Computed values

## polar Pca2_1 Hf0.5Zr0.5O2(001) slab between the (110) faces of two molybdenum electrodes shorted together, single-domain ordered alloy film of 8 cation planes, atomically sharp contacts to bcc molybdenum strained to match it, P with respect to cubic fluorite, 1/6 additional oxygen per outermost cation at the upper contact, polarized toward the lower contact
TASK on r2SCAN+rVV10 geometries results
remark: not checked against measurements
n-type Schottky barrier shift at the top interface with respect to the stoichiometric case: -0.18 eV

## polar Pca2_1 Hf0.5Zr0.5O2(001) slab between the (110) faces of two tungsten electrodes shorted together, 8 cation layers, chemically ordered alloy, body-centered cubic W strained into lattice match with the film, sharp-interface monodomain model, P relative to Fm-3m fluorite, top-interface N excess of 1/2 per terminating cation, polarized from bottom to top
PBEsol on r2SCAN+rVV10 geometries results
remark: not checked against measurements
n-type Schottky barrier shift at the top interface with respect to the stoichiometric case: -0.03 eV

## a shorted capacitor of polar (Pca21) Hf0.5Zr0.5O2 (111) between Ru(0001) electrodes, 6 cation planes thick, ordered alloy, hcp Ru strained to fit the film, abrupt single-domain model, polarization counted from cubic fluorite, with Ta in place of all the outermost cations and 1/2 O added for each outermost cation at its top interface, polarized away from the top interface
PBEsol on r2SCAN+rVV10 geometries results
remark: not checked against measurements
n-type Schottky barrier shift at the top interface with respect to the stoichiometric case: -0.54 eV

## short-circuited TiN(111)/Pca2_1-Hf0.5Zr0.5O2(001)/TiN(111) heterostructure with each electrode terminated by its Ti plane, monodomain ordered-alloy film 8 cation layers thick, rock-salt TiN strained into registry with it, atomically sharp interfaces, cubic fluorite taken as zero polarization, F added to the top interface at 1/2 per outermost cation, P_down state (away from the top electrode)
r2SCAN+rVV10 results
remark: not checked against measurements; the reference film became distorted at an interface
n-type Schottky barrier shift at the top interface with respect to the stoichiometric case: -0.30 eV